Computed values

| Compound | Space group | Method | Remark | Result |
|---|---|---|---|---|
| 2H-CrS2 | P63/mmc | HSE06+D3 | without LO-TO splitting | highest zone-center phonon frequency 555 cm-1 |
| Co₃CdO₄ | P4̄m2 | TPSS | not the ground state | net magnetic moment 1.10 μB/atom |